Simulation summary

| Compound | Case | Functional | Remark | Result |
|---|---|---|---|---|
| amorphous Al2O3 with 7.2 OH per nm², carrying the product of O-H* + Mo(PhEt)2 → O-Mo(PhEt)(PhEt·H)* | reaction Mo(PhEt)(PhEt·H)* + H2 → MoH(PhEt)* + PhEt·H2, 2.22 nm² cell, gas at 10 Pa | transition-state theory on optB88-vdW//r²SCAN+rVV10 | not checked against measurements; a lower path may exist; a spin crossing wasn't calculated; a structure isn't fully relaxed; an unconfirmed saddle; its electronic state is in doubt; one patch of a glass that a learned potential made; the saddle may be that of another motion; the slab has a lower form; with estimated vibrations | log10 of the net rate per site in s⁻¹ at 150 °C, ignoring competing reactions -15.8; log10 of the net rate per site in s⁻¹ at 250 °C, ignoring competing reactions -11.1; log10 of the net rate per site in s⁻¹ at 350 °C, ignoring competing reactions -8.0; log10 of the net rate per site in s⁻¹ at 450 °C, ignoring competing reactions -5.8 |
| amorphous Ta2O5 with 4.7 OH per nm², carrying the product of O-H* + Mo(NtBu)2(NMe2)2 → O-Mo(NtBu)2(NMe2)* + HNMe2 | H2 adsorbed, 1.27 nm² cell | r²SCAN+rVV10 | not checked against measurements; one patch of a glass that a learned potential made; the reference surface relaxed to a lower form; the slab has a lower form | molecular E_ads, negative for exothermic adsorption -0.06 eV |
| (2×1)-reconstructed Si(100) with each dimer capped by one NH2 and one H (NH2 groups all on the same side of the row) | reaction [C4H9S]* + MoCl5 → Cl* + [C4H9S]MoCl4 at a full inhibitor layer of butanethiol (bound by BuSH + NH2* → C4H9S* + NH3; 3.4 per nm²), less one molecule per cell,, 1.18 nm² periodic slab model | r²SCAN+rVV10 | not checked against measurements; an unconfirmed saddle | apparent activation energy relative to the separated reactants -0.09 eV; reaction barrier from the adsorbed state 1.07 eV |
| dried amorphous SiO2, with strained, exposed Si and 1.4 free OH per nm² | reaction O-H* + Mo(PhEt)2 → O-Mo(PhEt)(PhEt·H)* (Mo(PhEt)2 = bis(ethylbenzene)molybdenum), 1.45 nm² cell, gas at 10 Pa | transition-state theory on rev-vdW-DF2//r²SCAN+rVV10 | this method missed its lab check on sticking probabilities; a lower path may exist; one patch of a glass that a learned potential made; the product can fall back, so it assumes a further step that takes 1 s; the slab has a lower form; with estimated vibrations | log10 of the net rate per site in s⁻¹ at 150 °C, ignoring competing reactions -10.2; log10 of the net rate per site in s⁻¹ at 250 °C, ignoring competing reactions -10.7; log10 of the net rate per site in s⁻¹ at 350 °C, ignoring competing reactions -11.3; log10 of the net rate per site in s⁻¹ at 450 °C, ignoring competing reactions -11.7 |
| clean Cu(111) | reaction Ru(EtCp)2 → C14H17Ru* + H* (by C-H scission; Ru(EtCp)2 = bis(ethylcyclopentadienyl)ruthenium) at a full inhibitor layer of 1,2,4-triazole (bound by triazole → C2H2N3* + ½ H2; 5.4 per nm²), less one molecule per cell,, A = 1.48 nm², P = 10 Pa | transition-state theory on rev-vdW-DF2//r²SCAN+rVV10 | not checked against measurements; an unconfirmed saddle; the inhibitors move aside, over an unknown barrier; with estimated vibrations | Arrhenius activation energy of the reaction from the adsorbed state at 250 °C 2.11 eV; decadic logarithm of the rate coefficient in s⁻¹ for reaction out of the adsorbed state at 250 °C -6.5; log10(k_−1/s⁻¹) for the reverse step at 250 °C 8.8; log10 of the reaction probability per surface collision at 250 °C -19.3 |
| Si0.5Ge0.5(100), with OH on each dimer's Si and H on its Ge, on alternate sides of the row | reaction Ge-H* + MoO2Cl2 → Ge-(MoO2Cl2·H)*, 1.22 nm² cell | HSE06-D3(BJ)//r²SCAN+rVV10 | not checked against measurements; one random arrangement of the alloy | reaction energy to the adsorbed products, relative to the separated reactants -0.86 eV |
| amorphous WO3 with an OH density of 4.1 nm⁻², as a model of native W oxide | reaction O-H* + MoO2Cl2 → O-MoO2Cl* + HCl at a full inhibitor layer of butylphosphonic acid (bound by BuPO3H2 + OH* → PC4H10O3* + H2O; 1.4 per nm²), 1.46 nm² periodic slab model | r²SCAN+rVV10 | an unconfirmed saddle; one patch of a glass that a learned potential made | Bader charge on the reacting H atom in the transition state 0.44 e; Bader charge on the reacting Mo atom in the transition state 2.61 e; Bader charge on the reacting Cl atom in the transition state -0.47 e |
| clean W(110) | reaction C2H5S* → C2H4 + SH* at a full inhibitor layer of diethyl disulfide (bound by Et2S2 → 2 C2H5S*; 2.7 per nm²), 1.48 nm² periodic slab model | RPBE//r²SCAN+rVV10 | r2SCAN+rVV10 missed its lab check on layers' densities and losses | energy barrier 1.91 eV; largest step barrier relative to a minimum on the path 2.11 eV |
| bare TaN(100), cubic phase, distorted | reaction Hf(NMe2)4 → Hf(NMe2)3* + NMe2* (Hf(NMe2)4 = tetrakis(dimethylamido)hafnium), A = 1.54 nm², P = 10 Pa | transition-state theory on optB88-vdW//r²SCAN+rVV10 | r2SCAN+rVV10 missed its lab check on sticking probabilities; a structure isn't fully relaxed; includes a rearrangement of the surface; its electronic state is in doubt; the ideal slab's distortion is peculiar to this cell; with estimated vibrations | decadic logarithm of the rate coefficient in s⁻¹ for reaction out of the adsorbed state at 250 °C 4.5 |
| amorphous TiO2 with 4.1 OH per nm² | bis(acetylacetonato)dicarbonylruthenium adsorbed, 1.46 nm² cell | r²SCAN+rVV10 | a lower, reacted state exists; one patch of a glass that a learned potential made | minimum O(molecule)–H(surface) distance 1.68 Å; maximum Ru-O bond strain in the molecule on adsorption 3 %; net Bader charge on the adsorbed molecule 0.05 e |
| GaN(0001) with 75% of the surface Ga atoms bearing OH and 25% bearing H2O | reaction O-H* + Hf(NMe2)4 → O-Hf(NMe2)3* + HNMe2 (with further changes of bonds; Hf(NMe2)4 = tetrakis(dimethylamido)hafnium), A = 1.05 nm², P = 10 Pa | transition-state theory on optB88-vdW//r²SCAN+rVV10 | r2SCAN+rVV10 missed its lab check on sticking probabilities; a lower path may exist; a lower, reacted state exists; the polar slab has an unscreened field; the slab has a lower form | Arrhenius activation energy of the reaction from the adsorbed state at 250 °C 0.26 eV; decadic logarithm of the rate coefficient in s⁻¹ for reaction out of the adsorbed state at 250 °C 10.2; log10 of the reaction probability per surface collision at 250 °C -2.2 |
| non-crystalline HfO2 with 6.7 surface OH groups per square nanometer | reaction HfCl4 → HfCl3* + Cl* at a full inhibitor layer of butanoic acid (bound by nPrCOOH + OH* → C4H7O2* + H2O; 5.0 per nm²), 1.19 nm² periodic slab model | optB88-vdW//r²SCAN+rVV10 | not checked against measurements; one patch of a glass that a learned potential made; the inhibitors move aside, over an unknown barrier; the top may be a constrained point on the way into the layer; the top of the way in, as none of the reaction's own was located | apparent activation energy relative to the separated reactants 0.92 eV; change in transition-state energy due to the inhibitor (inhibited − uninhibited, most favorable site on each) 2.93 eV |
| a-Si3N4 with 4.3 NH2/nm² and 4.3 NH/nm² | reaction [C2H4S2]H* + Hf(NMe2)4 → [C2H4S2]Hf(NMe2)3* + HNMe2 (Hf(NMe2)4 = tetrakis(dimethylamido)hafnium) at a full inhibitor layer of 1,2-ethanedithiol (bound by ethanedithiol + NH2* → C2H5S2* + NH3; 3.4 per nm²), A = 1.16 nm², P = 10 Pa | transition-state theory on rev-vdW-DF2//r²SCAN+rVV10 | not checked against measurements; its edge-sharing tetrahedra may be unusually reactive; one patch of a glass that a learned potential made; the reference layer relaxed to a lower form; the slab has a lower form; the top may be a constrained point on the way into the layer; with estimated vibrations | log10 of the net rate per site in s⁻¹ at 150 °C, ignoring competing reactions 2.8; log10 of the net rate per site in s⁻¹ at 250 °C, ignoring competing reactions 1.7; log10 of the net rate per site in s⁻¹ at 350 °C, ignoring competing reactions 1.0 |
| germanium (100) surface, 2×1 dimer reconstruction, with one hydrogen atom on each dimer atom | reaction MoOCl4 → MoOCl3* + Cl*, 1.28 nm² periodic slab model | rev-vdW-DF2//r²SCAN+rVV10 | r2SCAN+rVV10 missed its lab check on barriers; the saddle may be that of another motion | apparent activation energy relative to the separated reactants -0.04 eV |
| bare Pnma-NiSi(010) (b < a, c) | tricarbonyl(trimethylenemethane)ruthenium adsorbed on a full inhibitor layer of butanethiol (bound by BuSH → C4H9S* + H*; 4.4 per nm²), 1.13 nm² periodic slab model | r²SCAN+rVV10 | not checked against measurements; the slab has a lower form | molecular E_ads, negative for exothermic adsorption -0.59 eV |
| TiN (100), bare | reaction [C5H7N2]* + Ru(tmm)(CO)3 → [C5H7N2]Ru(tmm)(CO)2* + CO (Ru(tmm)(CO)3 = tricarbonyl(trimethylenemethane)ruthenium) at a full inhibitor layer of 1,3-dimethylimidazol-2-ylidene (bound by IMe → C5H7N2* + ½ H2; 3.4 per nm²), less one molecule per cell,, A = 1.78 nm², P = 10 Pa | transition-state theory on optB88-vdW//r²SCAN+rVV10 | not checked against measurements; from a constrained structure, not a true saddle; with estimated vibrations | decadic logarithm of the rate coefficient in s⁻¹ for reaction out of the adsorbed state at 250 °C -24.3 |
| OH-terminated hexagonal La2O3(0001) at a coverage of 10.0 OH nm⁻² | reaction [C6H6N]* + MoCl5 → Cl* + [C6H6N]MoCl4 at a full inhibitor layer of aniline (bound by aniline + OH* → C6H6N* + H2O; 3.3 per nm²), less one molecule per cell,, 1.20 nm² periodic slab model | HSE06-D3(BJ)//r²SCAN+rVV10 | not checked against measurements; in the adsorbed product the ligand only bridges to the surface; its electronic state is in doubt; the slab has a lower form; the surface has many forms, and lower ones may exist | reaction energy to the adsorbed products, relative to the separated reactants -2.17 eV |
| bare Ru(10-10) | MoF6 adsorbed, 0.92 nm² cell, gas at 10 Pa | transition-state theory on r²SCAN+rVV10 | r2SCAN+rVV10's magnetism here may be an artefact | log10(equilibrium coverage) of the molecularly adsorbed species at 250 °C, as a fraction of sites and with reactions neglected 0.0 |
| hydroxylated wurtzite ZnO(0001), with 5.6 bridging OH per nm² | reaction O-H* + Ru(EtCp)2 → O-Ru(EtCp)* + EtCpH (Ru(EtCp)2 = bis(ethylcyclopentadienyl)ruthenium) at a full inhibitor layer of (dimethylamino)trimethylsilane (bound by SiMe3(NMe2) + H* → SiC3H9* + C2H7N; 2.8 per nm²), less one molecule per cell,, 1.44 nm² cell | optB88-vdW//r²SCAN+rVV10 | not checked against measurements; an unconfirmed saddle; the polar slab has an unscreened field | apparent activation energy relative to the separated reactants 1.18 eV; reaction barrier from the adsorbed state 2.39 eV; change in transition-state energy due to the inhibitor (inhibited − uninhibited, most favorable site on each) 0.58 eV |
| wurtzite-structure (B4) CoO(0001) with 5.7 bridging OH per nm², standing in for the native oxide of cobalt | reaction Ru(tmm)(CO)3 → C7H5O3Ru* + H* (by C-H scission, and then H2O leaves to the gas; Ru(tmm)(CO)3 = tricarbonyl(trimethylenemethane)ruthenium) at a full inhibitor layer of (dimethylamino)trimethylsilane (bound by SiMe3(NMe2) + H* → SiC3H9* + C2H7N; 2.8 per nm²), A = 1.40 nm², P = 10 Pa | transition-state theory on optB88-vdW//r²SCAN+rVV10 | not checked against measurements; this method nearly closes the oxide's gap; with estimated vibrations | Arrhenius activation energy for product desorption into the gas phase at 250 °C 1.15 eV; common logarithm of k_des in s⁻¹ for the volatile product at 250 °C 5.7 |
| disordered RuO2 layer on Ru(0001), with 3.8 OH per nm² (a model of ruthenium's native oxide) | reaction O-H* + Ta(NMe2)5 → O-Ta(NMe2)4* + HNMe2 (Ta(NMe2)5 = pentakis(dimethylamido)tantalum), 1.57 nm² cell | r²SCAN+rVV10 | this method missed its lab check on barriers; a structure isn't fully relaxed; one patch of a glass that a learned potential made | reaction barrier from the adsorbed state 0.04 eV; apparent activation energy relative to the separated reactants -2.47 eV |
| AlN(0001), with NH2 on three in four of the top Al atoms and NH3 on the rest, carrying the product of N-H* + Ru(acac)2(CO)2 → N-Ru(acac)(CO)2* + Hacac | H2 adsorbed, 1.00 nm² periodic slab model | transition-state theory on ωB97M-V//r²SCAN+rVV10 | not checked against measurements; the polar slab has an unscreened field; the precursor's own reaction is doubtful | log10 of the first-order rate constant for molecular desorption in s⁻¹ at 150 °C 12.9; log10 of the first-order rate constant for molecular desorption in s⁻¹ at 250 °C 13.0; log10 of the first-order rate constant for molecular desorption in s⁻¹ at 350 °C 13.0; log10 of the first-order rate constant for molecular desorption in s⁻¹ at 450 °C 13.0 |
| pristine Si–Co–Si trilayer-terminated CoSi2(111) | reaction HfCl4 → HfCl3* + Cl* at a full inhibitor layer of aniline (bound by aniline → C6H6N* + H*; 3.6 per nm²), 1.10 nm² periodic slab model | r²SCAN+rVV10 | - | Bader charge on the reacting Hf atom in the transition state 2.27 e; Bader charge on the reacting Cl atom in the transition state -0.63 e |
| clean Rh(111) | reaction Ru(EtCp)2 → C14H17Ru* + H* (by C-H scission; Ru(EtCp)2 = bis(ethylcyclopentadienyl)ruthenium), A = 0.99 nm², P = 10 Pa | transition-state theory on r²SCAN+rVV10 | this method missed its lab check on sticking probabilities; a higher saddle may lie on the way; crowded by its periodic images; r2SCAN+rVV10's magnetism here may be an artefact; with estimated vibrations | log10(k_−1/s⁻¹) for the reverse step at 250 °C 1.4; log10 of the reaction probability per surface collision at 250 °C 0.0 |